At the r²SCAN level, Sc₅MgIr₆ (#71) shows a real permittivity ε′ at 633 nm of -9.6 and an imaginary part of the dielectric constant at a wavelength of 633 nm of 14.

At the r2SCAN+rVV10 level, Rb2NaLiTe2 (Ibam) shows a main component V_zz of the EFG tensor at Te of 2.60 ×10²¹ V/m² and an EFG asymmetry parameter η at the Te site of 0.29.

At the r2SCAN+rVV10 level, C₃₀H₃₀N₂O₁₆Tm₂ (#2) shows a formation energy from the elements of -0.7 eV per atom.

According to r²SCAN, CuInV₄S₈ (#119) has a net spin moment of 0.0 μB per atom.

At the r²SCAN level, SrLaPt2P2 (P63/mmc) shows an average QTAIM charge of Sr of 1.45 e, an average QTAIM charge of La of 1.72 e, an average QTAIM charge of Pt of -0.90 e and an average QTAIM charge of P of -0.69 e.

At the r²SCAN level, HfTi4Fe5 (P4/mmm) shows a mean atoms-in-molecules (AIM) basin volume for Hf of 12.9 Å^3, a mean atoms-in-molecules (AIM) basin volume for Ti of 9.5 Å^3 and a mean atoms-in-molecules (AIM) basin volume for Fe of 16.2 Å^3.

At the r2SCAN+U+rVV10 shifted to the HSE06 gap level, VCl₂·2H₂O (#12) shows a threshold energy for direct absorption of 1 per micrometer of 5.18 eV, a calculated E_onset − E_g of 1.00 eV, a threshold energy for direct absorption of 10 per micrometer of 5.72 eV, a linear absorption coefficient (direct transitions, 589 nm) of 0.00 per μm and a photovoltaic efficiency limit of a 0.5 μm film from direct optical transitions of 0.0 %.

According to r²SCAN, MnAgAu4 (P4/mmm) has a density of states at the Fermi level with spin-orbit coupling of 0.33 per eV per atom.

At the r²SCAN level, PbCu4(AsO4)3 (P-1) shows an As–O nearest-neighbor distance of 1.68 angstrom, a Cu–O nearest-neighbor distance of 1.87 angstrom and a Pb–O nearest-neighbor distance of 2.50 angstrom.

At the GW (G₀W₀@r2SCAN) level, strontium orthogermanate (Sr₂GeO₄) (#14) shows a calculated band-gap energy of 6.5 eV.

At the r2SCAN+rVV10 level, ordered SnTe₀.₅Se₁.₅ (#31) shows a C_abs/V of a small sphere in water (400–700 nm) of 8.8 μm²/μm³ and a C_abs/V of a small sphere in water (700–1350 nm) of 1.7 μm²/μm³.

At the r2SCAN+rVV10 level, BaWS4 (P21/c) shows an elastic stiffness constant C44 of 7.2 GPa, an elastic stiffness constant C55 of 7.2 GPa, an elastic stiffness constant C66 of 9.8 GPa, an elastic stiffness constant C15 of -2.3 GPa, an elastic stiffness constant C25 of -2.7 GPa and an elastic stiffness constant C35 of -2.9 GPa.

At the r2SCAN+rVV10 level, C₁₃H₁₉Cl₂NO (#2) shows a C 2p electron count per atom (filled states) of 2.9, an occupied C 2p band center relative to the valence band maximum of -4.54 eV, a H 1s electron count per atom (filled states) of 0.7, an occupied H 1s band center relative to the valence band maximum of -4.85 eV, an O 2p electron count per atom (filled states) of 4.6 and an occupied O 2p band center relative to the valence band maximum of -3.30 eV.

At the r²SCAN level, KNa₂Tl₃F₆ (#12) shows a F 2p electron count per atom (filled states) of 5.7 and an occupied F 2p band center relative to the valence band maximum of -2.29 eV.

According to r2SCAN+U, Zn₂Fe(PO₄)₂·4H₂O (#14) has an elastic stiffness constant C46 of 2.2 GPa.

At the r2SCAN+rVV10 level, Sr(H₂PO₄)₂ (#1) shows an average QTAIM charge of Sr of 1.71 e, an average QTAIM charge of H of 0.67 e, an average QTAIM charge of P of 3.87 e and an average QTAIM charge of O of -1.51 e.

At the r2SCAN+U shifted to the HSE06 gap level, MnTcO₄Cl (#12) shows a calculated E_onset − E_g of 0.06 eV, a threshold energy for direct absorption of 10 per micrometer of 2.58 eV, a linear absorption coefficient (direct transitions, 589 nm) of 0.00 per μm and a photovoltaic efficiency limit of a 0.5 μm film from direct optical transitions of 12.6 %.

According to r2SCAN+rVV10, C₃H₁₄N₂O₁₁S₂U (#13) has a mean atoms-in-molecules (AIM) basin volume for N of 12.1 Å^3, a mean atoms-in-molecules (AIM) basin volume for H of 4.0 Å^3, a mean atoms-in-molecules (AIM) basin volume for U of 14.5 Å^3, a mean atoms-in-molecules (AIM) basin volume for C of 8.0 Å^3, a mean atoms-in-molecules (AIM) basin volume for O of 16.0 Å^3 and a mean atoms-in-molecules (AIM) basin volume for S of 3.5 Å^3.

At the r²SCAN level, EuFe₄Al₈ (#139) shows a Eu 5d electron count per atom (filled states) of 2.4, a band center ε_5d − E_F of occupied Eu states of -2.87 eV, a Eu 4f electron count per atom (filled states) of 6.7, a band center ε_4f − E_F of occupied Eu states of -0.40 eV, a Fe 3d electron count per atom (filled states) of 6.9 and a band center ε_3d − E_F of occupied Fe states of -2.33 eV.

At the r²SCAN level, V₅Ge₂As (#140) shows a free-carrier plasma frequency of 3.69 eV, an rms band velocity at the Fermi level of 3.03 ×10⁵ m/s, a bulk resistivity × electron mean free path of 11.5 ×10⁻¹⁶ Ω m², a smallest principal plasma frequency of 3.47 eV, an ω_p,max of 3.80 eV and a ρ_0λ along the best axis of 10.8 ×10⁻¹⁶ Ω m².

At the r²SCAN level, LaRh2Sn2 (I4/mmm) shows an average interband contribution to Im(ε) in the 800–2500 nm range of 27.

According to r²SCAN, Rb₂KHgF₅ (#71) has a m_h* along a of 0.58 m_e and a hole effective mass along b of 16 m_e.

According to r²SCAN, Ba₈Sr₂Ca (#12) has a shear modulus G of 6.5 GPa, an elastic modulus (E) of 15.8 GPa, a Poisson's coefficient ν of 0.22, a ρ_calc of 3.20 g/cm3, a bulk modulus −V(∂P/∂V) of 9.4 GPa and an A^U of 1.9.

According to r²SCAN, K₂MgRh₂O₆ (#148) has an absolute value of the nuclear quadrupole coupling constant of oxygen of 4.37 MHz and a highest-frequency O NQR line of 1.24 MHz.